## amorphous In-Ga-Zn-O (In:Ga:Zn = 5:1:6), O atom (bonded to 3 In and 1 Zn; 2.72 Å from the defect) at interstitial H (charge +1; as a hydroxyl; nearest metals Zn at 2.3 Å, Zn at 2.5 Å, In at 2.5 Å, In at 2.7 Å and In at 2.9 Å)
r2SCAN meta-GGA results
remark: such values missed their lab check; a learned potential made the glass; the sign means little, as η is near 1
¹⁷O quadrupolar coupling constant C_Q: 1.43 MHz
EFG asymmetry parameter η: 0.90

## vacant O site in amorphous In–Ga–Zn oxide (In:Ga:Zn = 2:3:1), 174-atom model no. 6
HSE06 + transition-state theory with r2SCAN prefactors results
remark: a learned potential made the glass; not checked against measurements; a lower path may be missing
log10(D [cm²/s]) (q = +2, T = 100 °C): -24.8
log10(D [cm²/s]) (q = +2, T = 200 °C): -19.9
log10(D [cm²/s]) (q = +2, T = 300 °C): -16.7
log10(D [cm²/s]) (q = +2, T = 400 °C): -14.4

## the reaction Ir(cod)(Cp)* + H* → Ir(cod)* + CpH* on Ir(211), cod: 1,5-cyclooctadiene
RPBE//rev-vdW-DF2 results
remark: the path may rise further; only an estimate, as no saddle converged
activation barrier with respect to the separately adsorbed reactants: 0.18 eV

## amorphous Al₂O₃ with 7.2 OH/nm², band of the Al-O stretch of OH bonded to Al (mixed with the motion of the slab's own bonds; one mode per cell) at the reacting site before the step O-H* + SiMe3(NMe2) → O-SiMe3* + HNMe2, computational cell 1.1 nm² in area
r2SCAN+rVV10 results
remark: one small patch, and a learned potential made the glass
average bond length for the stretching mode: 1.716 Å
interatomic force constant along the bond axis, from the Cartesian Hessian: 21.6 eV/Å²
contrib. of named motion to band: 75 %

## clean W(110), reaction HfCp(NMe2)3 → C11H22HfN3* + H* (by C-H scission; HfCp(NMe2)3 = (cyclopentadienyl)tris(dimethylamido)hafnium) at a full inhibitor layer of methanethiol (bound by MeSH → CH3S* + ½ H2; 8.1 per nm²), less one molecule per cell,, 1.48 nm² of surface per supercell
optB88-vdW//r2SCAN+rVV10 results
remark: not checked against measurements; an unconfirmed saddle; the reference layer relaxed to a lower form
apparent activation energy relative to the separated reactants: 1.67 eV
activation energy E_a referenced to the adsorbed state: 2.54 eV
change in transition-state energy due to the inhibitor (inhibited − uninhibited, most favorable site on each): 4.19 eV

## freestanding ZrO₂ membrane with (110) faces and 8 cation layers, derived from the polar oIII polymorph (Pca2_1), bulk P along [001], NH-substituted surfaces (3 O replaced per 37 Å² on each)
r2SCAN+rVV10 results
remark: not checked against measurements; sensitive to the arrangement of H
mean cation q_Bader (cation layer 1 from the higher-E_vac face): 2.52 e
mean cation q_Bader (cation layer 2 from the higher-E_vac face): 2.61 e
mean cation q_Bader (cation layer 3 from the higher-E_vac face): 2.67 e
mean cation q_Bader (cation layer 4 from the higher-E_vac face): 2.68 e
mean cation q_Bader (cation layer 5 from the higher-E_vac face): 2.68 e
mean cation q_Bader (cation layer 6 from the higher-E_vac face): 2.67 e

## gaseous MnOBr2, name: dibromooxomanganese
binary-encounter-Bethe (BEB) theory on Hartree-Fock orbitals with an ωB97M-V threshold results
remark: not checked against measurements; its ionization threshold is unsure; Hartree-Fock's electronic state may differ from DFT's
peak value of the total electron ionisation cross-section Q_ion: 11.3 Å²
electron energy at the ionization cross section maximum: 71 eV

## aqueous-phase scission of the germanium–sulfur bond in GeH₂(OH)-SGeH₃ (a molecular model for GeS₂) by the OH⁻ ion, explicit solvation by 3 further H2O, 1 mol dm⁻³ etchant, by an associative mechanism
ωB97M-V/SMD//B3LYP-D4 results
remark: this method missed its lab check
G(reactant complex) − G(separated reactants) at 25 °C: 6.5 kJ mol⁻¹
free energy of TS1 (Ge–O formation with H transfer) relative to the isolated reactants at 25 °C: 40.3 kJ mol⁻¹
Gibbs energy of the addition intermediate at 25 °C measured from the isolated reactants: 10.3 kJ mol⁻¹
G_rel of the product complex (25 °C, reference: infinitely separated reactants): -8.9 kJ mol⁻¹